First-principles data

crystal  symmetry  functional  surface energy for the energetically favored orientation and termination [J m⁻²]  electron work function for the energetically most favorable surface orientation and termination [eV]
TaTeS  P2/m, monoclinic  r²SCAN  0.06  4.61
ScMgB  P-3m1  r²SCAN  0.74  3.92